Computed values

GW (G0W0 from r2SCAN) gives SnTi2Pb3O9 [Pmm2] a computed largest gap near EF of 3.910 eV and a computed electronic gap between occupied and empty levels of 3.910 eV. HSE06 gives neutral antisite Sn on the Ge sublattice in a sheet of Ge2SnF8 (simulation box of 33 atoms) a computed largest gap near EF of 4.931 eV and a computed electronic gap between occupied and empty levels of 4.931 eV. HSE06+D3(BJ) gives ZrI3 [P-31m] a computed largest gap near EF of 0.476 eV and a computed electronic gap between occupied and empty levels of 0.000 eV. HISS predicts that Bi on the Sb site in Ga3In3As5Sb [Pmm2] (1 out of 4) (remark: doubtful) has a computed largest gap near EF of 0.421 eV and a computed electronic gap between occupied and empty levels of 0.421 eV. HSE06 predicts that Tl substituting for Cd (site 4 of 4) in Cd4Zn4SSe7 [Pm] (1 in 8) (remark: doubtful) has a computed largest gap near EF of 0.926 eV, a net spin magnetic moment per cell of 0.000 μ_B and a highest spin magnetic moment among all atomic sites of 0.000 μ_B. r2SCANh gives alpha-W2La2O9 a computed largest gap near EF of 4.406 eV and a computed electronic gap between occupied and empty levels of 4.406 eV. HSE06 predicts that Rh on the Mo site in MoZnO4 [P2/c] (1 out of 4) has a computed largest gap near EF of 1.813 eV, a computed electronic gap between occupied and empty levels of 1.813 eV, a net spin magnetic moment per cell of 3 μ_B and a highest spin magnetic moment among all atomic sites of 1.261 μ_B. As measured, undoped MoZnO4 (wolframite, P2/c) has a band gap of 3.22 eV. HSE06 predicts that Br on the As site in chalcopyrite ZnSiAs2 (1 out of 16) has a computed largest gap near EF of 0.930 eV and a computed electronic gap between occupied and empty levels of 0.930 eV. In experiments on undoped ZnSiAs2 (chalcopyrite, I-42d), the band gap is 1.7 eV (300 K, direct).